otherwise H-covered Si(001)-2×1, with its top layer of Ge, gain peak (mostly the antisymmetric stretch of H bonded to B and Ge) in the infrared difference spectrum (after less before, reacting groups only, field normal to the surface, 20 cm-1 line width) of the step B2H6(g) → BH3* + BH3(g) (at the two atoms of one dimer (bare Ge and bare Ge)), 2.4 nm² cell / r2SCAN+rVV10 (remark: the product may have lower forms) / harmonic wavenumber 1333 cm-1
β-Si3N4 (space group P63/m), P on Si's site next to interstitial O, charge -1, Cs symmetry, local vibrational mode: the highest of 2 found about its light atoms, mainly a stretch of P-O / HSE06 at r2SCAN's lattice (remark: may lie within the host's longitudinal optical band) / harmonic wavenumber 1195 cm-1
(101)-oriented alpha-cristobalite SiO2 with 4.9 Q3 Si-OH surface sites per nm², band of the bend of OH bonded to Si (2 modes per cell) at the reacting site after the step O-H* + Si(nPr)Cl3 → O-Si(nPr)Cl2* + HCl, 1.6 nm² cell / rev-vdW-DF2 (remark: such values missed their lab check in r2SCAN+rVV10; the product may have lower forms; less sure, as it couples to atoms that were held) / harmonic wavenumber (intensity-weighted mean) 852 cm-1
monoclinic HfO2 (space group P21/c), interstitial N next to interstitial N, charge +4, Ci symmetry, local vibrational mode: the highest of 5, shared by the defect's N and N / PBEsol at r2SCAN's lattice (remark: its lab check passed, but had no case like this) / harmonic wavenumber 1002 cm-1